Calculated properties

At the Boltzmann equation in r2SCAN+U, with Pt's mass set to 58.7 level, monoclinic Pt4V2O9 (platinum vanadium oxide) in C2/c (temperature: 300, grain: 20, mass of: Pt, mass: 58.7) shows a mean fractional linewidth ⟨Γ/ω⟩ at T = 300 K from the phonon BTE (r2SCAN+U, one element assigned a different mass) of 1.19 %, a relative coherence contribution to the lattice thermal conductivity at 300 K (BTE, r2SCAN+U, mass of one element modified) of 5.62 %, a relative contribution of four-phonon processes to the scattering of heat-carrying modes at 300 K, from the r²SCAN+U Boltzmann transport equation with the atomic mass of one element modified of 7.1 % and a phonon mean free path at 50% cumulative lattice thermal conductivity at 300 K (BTE, r2SCAN+U, one element's mass changed) of 41.7 nm. According to DFT-r2SCAN, Zr4Ir in I4/m has a magnetic moment of 0.0 μB/atom. According to r2SCAN with independent particles and HSE06's gap, where absorption reaches 1 per μm, wollastonite-type CaGeO3 (gap: HSE06, wavelength: 589, thickness: 500) (remark: by direct transitions alone, 0.23 eV above the indirect gap) has an optical absorption edge taken at α = 1 μm⁻¹ of 5.72 eV. At the DFT-r2SCAN level, tetragonal intermetallic TaMo7 in P4/mmm shows a magnetic moment of 0.0 μB/atom. According to r2SCAN+rVV10, monoclinic ordered AgGaTe0.5Se1.5 (101) in C2 has a γ_surf of 0.5 J/m². According to DFT-r2SCAN, the (021) surface of LiNb2O5 in Cmcm has a γ_surf of 0.9 J/m². At the r2SCAN+rVV10 level, tetragonal intermetallic SrCdBi2 in I4/mmm shows a bulk modulus of 38 GPa. At the Boltzmann equation in r2SCAN+U level, tetragonal RaSrCu2O4 (radium strontium copper oxide) in P4/mmm (remark: without scattering by spins) shows a lattice thermal conductivity anisotropy κ_max/κ_min at 300 K (r2SCAN+U, BTE) of 2.37, a minimum over directions of the lattice thermal conductivity κ_l at 300 K from Boltzmann transport using r2SCAN with a Hubbard U correction of 2.75 W/m·K, a r2SCAN+U BTE lattice thermal conductivity κ_lat at 300 K, averaged over x, y and z of 5.27 W/m·K and a r2SCAN+U direction-averaged lattice thermal conductivity κ_L for 50 nm grains at 300 K of 3.2 W/m·K.